Compound; System; Theory; Remark; Result
the reaction Ru(CH3)Cp(CO)2* + O* → Ru(CH3)Cp(CO)* + CO2* on Ru(0001) precovered with 10.1 O per nm²; 1.59 nm² cell; harmonic transition-state theory on optB88-vdW//rev-vdW-DF2; "the same calculation in rev-vdW-DF2 missed its lab check on clean surfaces' barriers; the barrier may be too high, as the path starts above the reactants' lowest state; the barrier may be too low, as DFT didn't follow the whole path; DFT didn't follow the whole path; may be too fast, as any rise to the separated fragments isn't counted"; "log10(kf/s⁻¹) at 200 °C, per site at unit coverages -1.7; log10(kf/s⁻¹) at 300 °C, per site at unit coverages 1.1; log10(kf/s⁻¹) at 400 °C, per site at unit coverages 3.1"
hydroxylated rutile SnO2(110), with 4.7 terminal OH and 4.7 bridging OH per nm²; "Si atom (in Cl5Si2; bonded to 3 Cl and Si) of the adsorbed product of the step O-H* + Si2Cl6 → O-Si(SiCl3)Cl2* + HCl (SiCl3 = trichlorosilyl), coverage 0.78 per nm²"; r2SCAN ΔSCF on r2SCAN+rVV10 geometries; "its lab check passed, but had no case like this; the product may have lower forms"; Si 2p3/2 binding energy (referenced to the vacuum level of the adsorbate-free surface, calibrated to one measured line) 107.95 eV
reaction Mo((CH3)3CN)2(N(CH3)2)2(g) + 8 O3(g) → Mo(s) + 12 CO2(g) + 15 H2(g) + 2 N2(g); -; ωB97M-V with measured sublimation enthalpies; this method missed its lab check; ΔrH(298 K) -61.99 eV
rock-salt MgO; defect pair of substitutional Al on the Mg site and substitutional B on the Mg site, charge +1, Cs symmetry; RPBE at r2SCAN's lattice; -; "interatomic distance d_B–O from the defect B, averaged over 3 adjacent O atoms 1.545 Å; interatomic distance d_Al–O from the defect Al, averaged over 4 adjacent O atoms 1.950 Å"
hydroxylated (-111) surface of monoclinic HfO₂, with 2.3 terminal and 2.3 bridging OH per nm², after 4.6 OH per nm² have been exchanged for F; one impact of a neutral 50 eV Ar atom, incident along the normal, aimed at a point 0.1 Å from the highest Hf atom, on a line that passes 1.88 Å from F 0.6 Å above the top and 0.10 Å from Hf 0.4 Å below the top, slab at 0 K, depths below the host's highest atom, negative above it; r2SCAN molecular dynamics; "the pseudopotentials make the closest collision's repulsion too high; one trajectory, not a mean"; "projectile kinetic energy Ek at time 0.8 fs 50.02 eV; projectile kinetic energy Ek at time 5 fs 50.06 eV; projectile kinetic energy Ek at time 9.2 fs 50.06 eV; projectile kinetic energy Ek at time 13.4 fs 49.40 eV; projectile kinetic energy Ek at time 17.7 fs 41.38 eV; projectile kinetic energy Ek at time 22.7 fs 1.62 eV"
monoclinic (P21/c) Hf0.5Zr0.5O2 with Al on 6.25% of the cation sites and H on 3.12% of the anion sites; stress-free, one quasi-random Hf15Zr15Al2O62H2 cell; r2SCAN+rVV10; -; "average effective coordination number of O 3.4; mean bond length around O 2.116 Å; average effective coordination number of H 2.2; mean bond length around H 2.046 Å"
α-cristobalite SiO2(101) with 4.9 single silanols per nm²; those unreacted O-H bonds that were held in place (4 per cell) around the step O-H* + SiMe2(NMe2)2 → O-SiMe(NMe2)2* + CH4, 1.6 nm² cell; finite-field PBEsol; "not checked against measurements; the product may have lower forms; each bond is taken as a local mode"; total IR intensity of their stretching modes after the reaction step (electric field normal to the surface) 18 km/mol
β-Si3N4(0001) with 6.0 NH2 and 6.0 NH per nm²; reaction N-H* + AlMeCl2 → N-AlCl2* + CH4 (first ligand exchange), 1.50 nm² cell; r2SCAN+rVV10; -; "highest occupied orbital energy E_HOMO of the unreacted slab (vacuum level at zero) -4.24 eV; pre-reaction slab LUMO (vs. vacuum) -0.54 eV; Δμ⊥ per cell (TS minus unreacted surface, positive toward vacuum) -0.62 e Å"